Computed values

Mo2N6NbZr3 in Cm, (010) in-plane biaxial strain of -0.5% by r2SCAN meta-GGA -> average volume per atom 11.4 Å³ per atom